compound & case & functional & remark & result \\
\hline
pristine am-InGaZnO$_4$ surface & C atom (in C6H18N3Ti; bonded to 3 H and N; one of 6 alike) of reacted Ti(NMe2)4 (split into C6H18N3Ti (on O and Zn) and C2H6N (on Ga)), θ = 0.86 nm⁻² & r2SCAN ΔSCF on r2SCAN+rVV10 geometries & its lab check passed, but had no case like this; one small patch, and a learned potential made the glass; other products may be lower & C 1s core ionization energy (relative to the vacuum level of the surface with no adsorbate, calibrated using one experimental peak) 291.83 eV \\
baddeleyite-type hafnia & La substituting for Hf, 1×10²⁰ cm⁻³ of defects in the -1 charge state, neglecting phonon-carrier scattering & r2SCAN + T-matrix and Boltzmann transport & this method missed its lab check on dopants that give free carriers; the host's anharmonic force constants fit less well than usual & average defect scattering rate of 1.5 THz phonons from mass contrast alone 0.061 ns⁻¹; average defect scattering rate of 2 THz phonons from mass contrast alone 0.22 ns⁻¹; average defect scattering rate of 3 THz phonons from mass contrast alone 1.8 ns⁻¹; average defect scattering rate of 4 THz phonons from mass contrast alone 7.3 ns⁻¹; average defect scattering rate of 6 THz phonons from mass contrast alone 11 ns⁻¹; average defect scattering rate of 8 THz phonons from mass contrast alone 9.6 ns⁻¹ \\
Sn-substituted GaAs (F-43m, 1.56% Sn occupancy on the Ga site, 3.4×10²⁰ cm⁻³) & without spin-orbit coupling, periodic arrangement of neutral dopant atoms, undoped bulk r2SCAN cell dimensions & DFT (r2SCAN) & not checked against measurements & band velocity renormalization v/v$_{undoped}$ at the Fermi surface (corrected for Brillouin-zone folding) 0.97; unfolded-band spectral weight at k$_F$ 98 %; projection of the band onto Sn atoms at the Fermi surface 7.6 %; fraction of the band on the replaced host atom prior to doping, at the Fermi surface 0.9 % \\
amorphous TiO$_2$ with 4.1 OH per 100 Å² of surface & reaction O-[C3H9Si]* + Ru(EtCp)2 → O-Ru(EtCp)* + [C3H9Si]EtCp (Ru(EtCp)2 = bis(ethylcyclopentadienyl)ruthenium) at a full inhibitor layer of (dimethylamino)trimethylsilane (bound by SiMe3(NMe2) + H* → SiC3H9* + C2H7N; 3.4 per nm²), 1.46 nm² supercell & ωB97M-V//r2SCAN+rVV10 & not checked against measurements; a higher saddle may lie on the way; one patch of a glass that a learned potential made & transition-state energy relative to the separated reactants 3.42 eV; activation barrier relative to the adsorbed state 4.28 eV \\